Crystal & Symmetry & Functional & Width of the photon-energy range with hyperbolic dispersion [eV] & Average imaginary part of the interband relative permittivity (800–2500 nm) \\
\hline
intermetallic Y$_2$Mg$_3$Pd$_4$ & No. 164 & r2SCAN & 0.00 & 28 \\
intermetallic Hf$_2$NiPd & No. 12 & r2SCAN & 0.00 & 46 \\
intermetallic CaY$_2$Rh$_3$ & No. 123 & r2SCAN & 0.00 & 28 \\
Ba2Pt4Ge3Bi & P-4m2 & r2SCAN & 0.00 & 32 \\
LaPt2Zn5 & Immm & r2SCAN & 0.00 & 50 \\
intermetallic TiCuAg & No. 129 & r2SCAN & 0.00 & 50 \\
LaMgAu2Ga & I-4m2 & r2SCAN & 0.00 & 37 \\
intermetallic CaLa$_3$Ir$_2$ & No. 72 & r2SCAN & 0.00 & 34 \\
intermetallic Ca$_3$Au$_2$In & No. 123 & r2SCAN & 0.00 & 24 \\
Sc6AsSe5 & C2/m & r2SCAN & 0.00 & 16 \\
intermetallic YAu$_2$In$_2$ & No. 59 & r2SCAN & 0.00 & 35 \\
intermetallic MgRhZn$_2$ & No. 123 & r2SCAN & 0.00 & 22 \\